r2SCAN-D4/SMD//B3LYP-D4 run on Si-N cleavage by F⁻(aq) + NH4⁺(aq) in Si(OH)3-NHSiH3 (SiN cluster model), associative mechanism, 3 additional explicit waters, preformed etchant complex at 1 mol/L (remark: this method missed its lab check; the change with temperature is unreliable; ωB97M-V's Si-N barriers are far below those from measured etch rates) finished: log10 of the Eyring rate constant per bond (s⁻¹) at 80 °C and 1 M preassociated etchant = 6.1
r2SCAN-D4/SMD//B3LYP-D4 run on acid hydrolysis of the Ta–O bond in the Ta2O5 cluster model TaO(OH)2-OTaO(OH)2 by aqueous H3O⁺, 1 M etchant, +2 explicit H2O, hydrolytic cleavage (remark: this method missed its lab check; the change with temperature is unreliable; the metal has fewer neighbors than in many solids, so may react far more easily than its film; the metal may hold too few waters; ωB97M-V's barriers on metals are below measured ones; forms with a further bridge, which can be much lower, were left out) finished: log10 of the Eyring rate constant per bond (s⁻¹) at 80 °C and 1 M etchant = 3.0, log10 of the Eyring rate constant per bond (s⁻¹) at 160 °C and 1 M etchant = 4.7
LC-ωPBE-D3(BJ)/SMD//B3LYP-D4 run on acid hydrolysis of the Mo–O bond in the MoO3 cluster model MoO2(OH)-OMoO2OH by aqueous H3O⁺, 1 M etchant, +3 explicit H2O, hydrolytic cleavage (remark: this method missed its lab check; the change with temperature is unreliable; rough, as its top isn't a saddle; probably too high, as the hydronium must stay beside the bond; the metal has fewer neighbors than in many solids, so may react far more easily than its film; the metal may hold too few waters; ωB97M-V's barriers on metals are below measured ones; forms with a further bridge, which can be much lower, were left out) finished: log10 of the Eyring rate constant per bond (s⁻¹) at 80 °C and 1 M etchant = 2.7, log10 of the Eyring rate constant per bond (s⁻¹) at 160 °C and 1 M etchant = 2.5
ωB97M-V/C-PCM//B3LYP-D4 run on Si-N acid hydrolysis in SiH(NH2)2-NHSiH3 (cluster model of H-rich nitride or polysilazane, etchant: H3O⁺, solvent: water), 1 M etchant, 3 more waters treated explicitly, associative channel (remark: this method missed its lab check; the change with temperature is unreliable; probably overstates the barrier, as another protonated group would leave first; another path, with a much lower barrier, may be taken instead; ωB97M-V's Si-N barriers are far below those from measured etch rates) finished: log10 of the Eyring rate constant per bond (s⁻¹) at 80 °C and 1 M etchant = 2.9, log10 of the Eyring rate constant per bond (s⁻¹) at 160 °C and 1 M etchant = 4.5
r2SCAN-D4/SMD//B3LYP-D4 run on the aqueous oxidation of the Si-Si bond of Si(SiH3)2(OH)-SiH3 (a cluster model of silicon) by H2O2 with NH3, 3 further explicit waters, etchant at 1 mol/L, its parts already together, multistep oxidation (remark: this method missed its lab check; the change with temperature is unreliable) finished: log10 of the Eyring rate constant per bond (s⁻¹) at 80 °C and 1 M preassociated etchant = 4.5
ωB97M-V/C-PCM//B3LYP-D4 run on aqueous reaction of H2SO4 with Si(OH)3–N(SiH3)2 (a molecular model of silicon nitride) to cleave the Si–N linkage, associative mechanism, 3 additional explicit waters, preformed etchant complex at 1 mol/L (remark: this method missed its lab check; the change with temperature is unreliable; ωB97M-V's Si-N barriers are far below those from measured etch rates) finished: log10 of the Eyring rate constant per bond (s⁻¹) at 80 °C and 1 M preassociated etchant = 6.9, log10 of the Eyring rate constant per bond (s⁻¹) at 160 °C and 1 M preassociated etchant = 6.1
ωB97M-V/C-PCM//B3LYP-D4 run on reaction of the F⁻ anion with Si(GeH3)3–GeH3 (model compound for SiGe) that cleaves the Si–Ge linkage in water, 1 M etchant, 3 more waters treated explicitly, associative channel (remark: this method missed its lab check; the change with temperature is unreliable; ωB97M-V's barriers for Ge and SiGe are far above those from measured etch rates) finished: log10 of the Eyring rate constant per bond (s⁻¹) at 80 °C and 1 M etchant = -2.5
r2SCAN-D4/SMD//B3LYP-D4 run on the aqueous cleavage of the Si-O bond of Si(OH)3-OSiH3 (a cluster model of SiO2) by water (helped by NH3), 3 further explicit waters, etchant at 1 mol/L, associative path (remark: this method missed its lab check; the change with temperature is unreliable) finished: log10 of the Eyring rate constant per bond (s⁻¹) at 80 °C and 1 M etchant = 3.2
LC-ωPBE-D3(BJ)/SMD//B3LYP-D4 run on Si–O bond scission in Si(CH3)3–OSiH3 (low-k SiCOH cluster model) by H3PO4 together with H3O⁺ in water, direct mechanism with no adduct intermediate, 3 additional explicit waters, preformed etchant complex at 1 mol/L (remark: this method missed its lab check; the change with temperature is unreliable) finished: log10 of the Eyring rate constant per bond (s⁻¹) at 80 °C and 1 M preassociated etchant = -1.2, log10 of the Eyring rate constant per bond (s⁻¹) at 160 °C and 1 M preassociated etchant = -0.3
r2SCAN-D4/SMD//B3LYP-D4 run on H3PO4 attack on cluster-modeled low-k organosilicate (Si(OH)3-CH3) in water with Si-C bond rupture, explicit solvation by 3 extra waters, 1 molar etchant, dissociative channel (remark: this method missed its lab check; the change with temperature is unreliable) finished: log10 of the Eyring rate constant per bond (s⁻¹) at 80 °C and 1 M etchant = -10.8, log10 of the Eyring rate constant per bond (s⁻¹) at 160 °C and 1 M etchant = -8.4
PBE0-D3(BJ)/SMD//B3LYP-D4 run on Si–O bond cleavage in SiF3-OSi(OH)3 (a cluster model of SiO2) by HF in aqueous solution, 1 M etchant, 3 more waters treated explicitly, associative channel (remark: this method missed its lab check; the change with temperature is unreliable) finished: log10 of the Eyring rate constant per bond (s⁻¹) at 80 °C and 1 M etchant = 7.0
r2SCAN-D4/SMD//B3LYP-D4 run on Si–Br bond-breaking reaction in water between H3PO4 and the Si(SiH3)3–Br cluster model of halogen-etched Si, 1 M etchant, 3 more waters treated explicitly, associative channel (remark: this method missed its lab check; the change with temperature is unreliable; rough, as its top isn't a saddle) finished: log10 of the Eyring rate constant per bond (s⁻¹) at 80 °C and 1 M etchant = 3.8, log10 of the Eyring rate constant per bond (s⁻¹) at 160 °C and 1 M etchant = 3.7
LC-ωPBE-D3(BJ)/SMD//B3LYP-D4 run on aqueous cleavage of the Sn-O bond of Sn(OH)3-OZn(OH)(H2O)2 (a cluster model of an oxide of In, Ga, Zn or Sn, such as IGZO or ITO) by HCl, 3 more waters included explicitly, 1 mol dm⁻³ etchant with its components already associated, metal first takes up the new ligand (remark: this method missed its lab check; the change with temperature is unreliable; the metal has fewer neighbors than in many solids, so may react far more easily than its film; the metal may hold too few waters; ωB97M-V's barriers on metals are below measured ones; forms with a further bridge, which can be much lower, were left out) finished: log10 of the Eyring rate constant per bond (s⁻¹) at 80 °C and 1 M preassociated etchant = 3.3
PBE0-D3(BJ)/SMD//B3LYP-D4 run on aqueous cleavage of the Hf-O bond of Hf(OH)3-OZr(OH)3 (a cluster model of doped or mixed HfO2) by H2O2 (keeping its O-O bond), 1 M etchant, 3 more waters treated explicitly, bond from the metal to the incoming group forms first (remark: this method missed its lab check; the change with temperature is unreliable; the metal has fewer neighbors than in many solids, so may react far more easily than its film; the metal may hold too few waters; ωB97M-V's barriers on metals are below measured ones; forms with a further bridge, which can be much lower, were left out) finished: log10 of the Eyring rate constant per bond (s⁻¹) at 80 °C and 1 M etchant = 5.3
ωB97M-V/C-PCM//B3LYP-D4 run on splitting of the silicon–hydrogen bond of SiH(GeH3)2–H (a cluster mimicking SiGe) by the HF2⁻ anion in water, 1 M etchant, 3 more waters treated explicitly, associative channel (remark: this method missed its lab check; the change with temperature is unreliable) finished: log10 of the Eyring rate constant per bond (s⁻¹) at 80 °C and 1 M etchant = -0.7
PBE0-D3(BJ)/SMD//B3LYP-D4 run on the aqueous cleavage of the Si-Si bond of SiH2(OH)-Si(OH)3 (a cluster model of silicon) by HF, 3 further explicit waters, etchant at 1 mol/L, associative path (remark: this method missed its lab check; the change with temperature is unreliable) finished: log10 of the Eyring rate constant per bond (s⁻¹) at 80 °C and 1 M etchant = -2.0